When C on O's site next to Y on Hf's site in monoclinic HfO2 (space group P21/c) (charge 0, spin 1/2, on the O site with 3 Hf at a mean 2.08 Å, about C1 symmetry, nucleus: Hf with 7 O at 2.04 to 2.24 Å, 3.15 Å from the atom with the most spin) is calculated with DD-PBE0 on HSE06 geometries, the net spin within the atom's Voronoi cell is 0.010 electrons.